Simulation summary

r2SCAN meta-GGA run on monoclinic ZrNb5C4 [C2/m] finished: 450 nm reflectance = 45 %, 550 nm reflectance = 50 %, 633 nm reflectance = 52 %, 650 nm reflectance = 53 %